Calculated properties

formula, space group, theory, result
MnRb2CsH6, Fm-3m, r2SCAN, formation energy -0.17 eV/atom
MnCs2F6, Fm-3m, r2SCAN+U, mean Bader charge (Cs) 0.94 e; mean Bader charge (Mn) 2.25 e; mean Bader charge (F) -0.69 e
WFeMn2O6, P1, r2SCAN, mean spins with what they induce (Fe) 3.94 μB
GaRhVLi, F-43m, r2SCAN shifted to the HSE06 gap, refractive index at long wavelengths 5.43; electronic permittivity 29.5; refractive index at 589 nm 4.54; onset of direct absorption at 1 per μm 1.05 eV; theoretical onset above band gap 0.03 eV; onset of direct absorption at 10 per μm 1.27 eV